Computed values

vdW-DF3-opt1 predicts that the HfNb2VN4 (11-20) surface (space group No. 156) (4.4 Å thick) has a computed band gap E_g of 0.0 eV.
hybrid DFT (HSE06) predicts that CoCuAl2 (space group No. 225) has a computed band gap E_g of 0.0 eV.
r2SCAN+SOC predicts that La2YSc (space group No. 160) has a computed band gap E_g of 0.0 eV.
sX-LDA gives the (111) surface of AuCu3-type YTl3 (space group Pm-3m) (10.8 Å film) a computed band gap E_g of 0.0 eV. In experiments on bulk YTl3 (L1_2, Pm-3m), the band gap is 0 eV (a metal, no gap).
DFT (LDA) gives LiNbO3-type ZnGeO3 a computed band gap E_g of 1.8 eV.
r2SCAN+rVV10 gives B6P5N (space group P-62m) a computed band gap E_g of 0.6 eV.
hybrid DFT (HSE06) gives CdHfO3 (space group No. 148) a computed band gap E_g of 4.6 eV.
GAM predicts that BaTaSe3 (space group No. 194) has a computed band gap E_g of 0.0 eV.